reaction RhCp(CO)2(g) + 5 (CH3)2NNH2(g) → Rh(s) + 5 CH3NCH2(g) + 5 HCN(g) + 2 CO(g) + 15/2 H2(g) / ωB97M(2) with measured sublimation enthalpies (remark: the same calculation in ωB97M-V missed its lab check) / ΔrH(298 K): 6.85 eV
reaction Mo(CH2CHCHCH2)3(g) + 3/2 (CH3)2NNH2(g) → Mo(s) + 3/2 CH3NCH2(g) + 21/4 C2H4(g) + 3/2 HCN(g) / ωB97M-V with measured sublimation enthalpies (remark: this method missed its lab check) / ΔrH(298 K): 0.86 eV
reaction Ru(EtCp)(dmpd)(g) + 4 H2(g) → Ru(s) + 7 C2H4(g), dmpd: 2,4-dimethylpentadienyl / CCSD(T) with measured sublimation enthalpies / ΔrH(298 K): 2.44 eV